crystal  case  theory  remark  ¹⁷O QCC (C_Q) [MHz]
low-density a-InGaZnO4 model with ρ = 4.75 g·cm⁻³  O atom (bonded to 2 In, 1 Ga and 1 Zn; 2.66 Å from the defect) at an O vacancy (charge +2; the missing O was bonded to 3 In and 1 Ga; nearest metals In at 2.0 Å, Ga at 2.2 Å, In at 2.4 Å, In at 2.8 Å and Zn at 3.5 Å)  LAK on r2SCAN geometries  such values missed their lab check; a learned potential made the glass  -1.61